Calculated properties

LAK on r2SCAN geometries run on a-InGaZnO4 cooled at a rate of 3 × 10¹² K/s, Zn atom (bonded to 4 O; to 5 O without the defect; 2.21 Å from the defect) at an O vacancy holding two H (charge 0; as two H on metals; the missing O was bonded to 2 In and 2 Zn; nearest metals In at 2.0 Å, Zn at 2.0 Å, Zn at 2.2 Å, In at 2.7 Å and Ga at 3.3 Å) (remark: such values missed their lab check; a learned potential made the glass) finished: quadrupole coupling C_Q of ⁶⁷Zn = 28.3 MHz
r²SCAN run on amorphous multicomponent oxide with In, Ga and Zn cations in a mole ratio of 1:1:4, Zn atom (bonded to 4 O at 1.92 to 2.05 Å) (the higher in coupling of 2 such), pristine, quenched model 5 (remark: such values missed their lab check; a learned potential made the glass) finished: quadrupole coupling C_Q of ⁶⁷Zn = 13.7 MHz, field-gradient asymmetry η = 0.38
r²SCAN run on amorphous Ga-Zn oxide (Ga:Zn = 1:2), Zn atom (bonded to 5 O; to 4 O without the defect; 2.52 Å from the defect) at an O vacancy holding two H (charge +2; as one H on metal and a hydroxyl; the missing O was bonded to 1 Ga and 3 Zn; nearest metals Ga at 1.7 Å, Zn at 2.3 Å, Zn at 2.8 Å, Zn at 3.0 Å and Zn at 3.4 Å) (remark: such values missed their lab check; a learned potential made the glass) finished: quadrupole coupling C_Q of ⁶⁷Zn = 18.3 MHz, field-gradient asymmetry η = 0.60
r²SCAN run on amorphous InZnO_x (In/Zn = 1/2), Zn atom (bonded to 4 O; 3.19 Å from the defect) at interstitial H (charge -1; as H on metal; nearest metals Zn at 1.8 Å, In at 2.0 Å, Zn at 2.8 Å, Zn at 3.0 Å and In at 3.0 Å) (remark: such values missed their lab check; a learned potential made the glass; usually not the lowest form at this charge) finished: quadrupole coupling C_Q of ⁶⁷Zn = 18.5 MHz, field-gradient asymmetry η = 0.33
r²SCAN run on amorphous GaZnO_x (Ga/Zn = 1/1), Zn atom (bonded to 4 O; 2.44 Å from the defect) at an O vacancy holding one H (charge -1; as H on metal; the missing O was bonded to 1 Ga and 3 Zn; nearest metals Zn at 1.7 Å, Ga at 1.7 Å, Zn at 1.8 Å, Zn at 2.1 Å and Zn at 3.7 Å) (remark: such values missed their lab check; a learned potential made the glass; it may ionize in a larger cell; metals trap two of the electrons) finished: quadrupole coupling C_Q of ⁶⁷Zn = 10.7 MHz, field-gradient asymmetry η = 0.68
HSE06 on r2SCAN geometries run on amorphous GaZnO_x (Ga/Zn = 1/5), Zn atom (bonded to 4 O; 3.75 Å from the defect) at an O vacancy (charge 0; the missing O was bonded to 2 Ga and 1 Zn; nearest metals Ga at 1.3 Å, Ga at 1.5 Å, Zn at 2.6 Å, Zn at 3.1 Å and Zn at 3.1 Å) (remark: such values missed their lab check; a learned potential made the glass) finished: quadrupole coupling C_Q of ⁶⁷Zn = -36.1 MHz
r²SCAN run on amorphous InZnO_x (In/Zn = 1/5), Zn atom (bonded to 5 O; 3.70 Å from the defect) at interstitial H (charge +1; as a hydroxyl; nearest metals Zn at 2.2 Å, Zn at 2.3 Å, Zn at 2.5 Å, Zn at 2.8 Å and Zn at 2.9 Å) (remark: such values missed their lab check; a learned potential made the glass) finished: quadrupole coupling C_Q of ⁶⁷Zn = 24.1 MHz, field-gradient asymmetry η = 0.56
r²SCAN run on amorphous multicomponent oxide with In, Ga and Zn cations in a mole ratio of 1:1:2, Zn atom (bonded to 4 O at 1.95 to 2.05 Å), pristine, quenched model 8 (remark: such values missed their lab check; a learned potential made the glass) finished: quadrupole coupling C_Q of ⁶⁷Zn = -20.1 MHz, field-gradient asymmetry η = 0.43
r²SCAN run on amorphous In-Ga-Zn oxide (In:Ga:Zn = 1:4:1), Zn atom (bonded to 4 O at 1.87 to 2.11 Å), defect-free, quenched sample 5 (remark: such values missed their lab check; a learned potential made the glass) finished: quadrupole coupling C_Q of ⁶⁷Zn = -31.3 MHz, field-gradient asymmetry η = 0.48
HSE06 on r2SCAN geometries run on amorphous multicomponent oxide with In, Ga and Zn cations in a mole ratio of 1:2:1, Zn atom (bonded to 4 O; 3.69 Å from the defect) at interstitial H (charge -1; as H on metal; nearest metals Ga at 1.6 Å, Ga at 2.7 Å, Ga at 2.9 Å, Zn at 3.2 Å and Zn at 3.4 Å) (remark: such values missed their lab check; a learned potential made the glass; usually not the lowest form at this charge) finished: quadrupole coupling C_Q of ⁶⁷Zn = 12.1 MHz
HSE06 on r2SCAN geometries run on amorphous multicomponent oxide with In, Ga and Zn cations in a mole ratio of 1:3:6, Zn atom (neighbours O at 2.01, 2.01 and 2.02 Å; H at 1.75 Å; nearest metal Ga at 2.86 Å; 1.75 Å from the defect) at an O vacancy holding two H (charge 0; as two H on metals; the missing O was bonded to 1 Ga and 3 Zn; nearest metals Ga at 1.6 Å, Zn at 2.1 Å, Zn at 2.2 Å, Zn at 2.7 Å and Zn at 3.4 Å) (remark: such values missed their lab check; a learned potential made the glass) finished: quadrupole coupling C_Q of ⁶⁷Zn = 45.2 MHz, field-gradient asymmetry η = 0.14
r²SCAN run on amorphous InZnO_x (In/Zn = 1/3), Zn atom (bonded to 4 O at 1.94 to 2.10 Å) (the higher in coupling of 2 such), pristine, quenched model 5 (remark: such values missed their lab check; a learned potential made the glass) finished: quadrupole coupling C_Q of ⁶⁷Zn = -19.7 MHz, field-gradient asymmetry η = 0.63
LAK on r2SCAN geometries run on amorphous Ga-Zn oxide (Ga:Zn = 5:1), Zn atom (bonded to 4 O; 3.21 Å from the defect) at interstitial H (charge -1; as a hydroxyl; nearest metals Ga at 2.4 Å, Ga at 2.6 Å, Zn at 2.7 Å, Ga at 3.0 Å and Ga at 3.2 Å) (remark: such values missed their lab check; a learned potential made the glass; metals trap two of the electrons; includes a lasting rearrangement of the glass) finished: quadrupole coupling C_Q of ⁶⁷Zn = -23.1 MHz